| Crystal | Space group | Theory | Remark | Longitudinal speed of sound in a polycrystal [km/s] | Transverse speed of sound in a polycrystal [km/s] | Elastic Debye temperature [K] | experiment |
|---|---|---|---|---|---|---|---|
| Al4Ga2PAs2Sb3 | Pm | PET-OMat-S (machine-learned potential) | - | 4.910 | 2.844 | 316.2 | - |
| Ga₄AsP₃ | P-43m | GFN1-xTB (tight binding) | - | 5.260 | 2.919 | 341.2 | - |
| AlIn₃Ga₂As₆ | P1 | PET-OMat-S+D3(BJ) (machine-learned potential) | - | 4.399 | 2.395 | 270.0 | - |
| In3AlGa2P3As3 | P31m | r2SCAN meta-GGA | - | 5.023 | 2.829 | 323.8 | - |
| In₃GaAlP₂As₃ | Cm | PET-OMAD-S (machine-learned potential) | - | 4.592 | 2.501 | 284.9 | - |
| GaAlAsSb | Cm | DFT (PBE) | - | 4.644 | 2.690 | 297.3 | - |
| AlN | F-43m | r2SCAN meta-GGA | - | 10.88 | 6.366 | 961.9 | AlN (P63mc): transverse speed of sound = 6.27 km/s (ceramic, hot pressed, 1% porosity); AlN (wurtzite, P63mc): longitudinal speed of sound = 11354 m/s, Debye temperature = 1150 K |
| InN | F-43m | DFT (PBE) | doubtful | 5.279 | 2.694 | 355.8 | InN (P63mc): Debye temperature = 660 K (calorimetric, fit over narrow temperature range, heat capacity Debye fit) |